Computed values

crystal; case; theory; remark; ground-state partial charge on N from Bader analysis [e]; Bader charge of N with the core hole (hole charge included) [e]; adsorbate Bader electron gain in the core-hole state (overstates charge transfer); range of initial-state N 1s core-level shifts among like atoms (max − min) [eV]
hydroxylated monoclinic HfO2(-111), with 2.3 terminal OH and 2.3 bridging OH per nm²; "N atom (in C9H23HfN3; bonded to 2 C and Hf, and to Hf of the surface; one of 2 alike) of the adsorbed product of the step O-Hf(NEtMe)3* + O → O-Hf(NEtMe)2(NMeCHMe)* + OH (earlier: Hf(NEtMe)4 binds at O-H and loses NEtMe as HNEtMe), coverage 0.76 per nm²"; r2SCAN on r2SCAN+rVV10 geometries; the product may have lower forms; -1.30; -1.21; 0.20; 0.12